Calculated properties

At the r2SCAN level, Sc5Ir2 [C2/c] shows a Sc 3d electron count per atom (filled states) of 1.8, a Sc 3d-band center vs. E_F (occupied states) of -1.96 eV, an Ir 5d electron count per atom (filled states) of 8.2 and an Ir 5d-band center vs. E_F (occupied states) of -3.13 eV.

At the r2SCAN level, V6CoGa [Pm-3] shows a bulk modulus B of 204 GPa.